Simulation summary

Q: What does r²SCAN on HSE06 geometries give for a Pd-for-Al substitution in wurtzite aluminum nitride [No. 186] (charge -1, spin 1, about Cs symmetry, nucleus: Pd with 4 N at 2.13 to 2.16 Å, part of the defect and with the most spin) (remark: transition-metal guests' couplings missed their lab check; the orbital term is left out, and may be large)?
A: The Fermi contact hyperfine coupling of ¹⁰⁵Pd is 69.4 MHz and the dipolar ¹⁰⁵Pd hyperfine coupling constant T (A∥ = A_iso + 2T) is -9.66 MHz.